First-principles data

When a Zn atom (bonded to 4 O; 3.57 Å from the defect) at an O vacancy (charge 0; the missing O was bonded to 2 In and 1 Zn; nearest metals Zn at 1.6 Å, In at 1.9 Å, In at 1.9 Å, Ga at 3.3 Å and Zn at 3.6 Å) in InGaZnO4 quenched into the amorphous state at 3 K ps⁻¹ is calculated with LAK on r²SCAN geometries (remark: such values missed their lab check; a learned potential made the glass), the quadrupole coupling C_Q of ⁶⁷Zn is -23.9 MHz.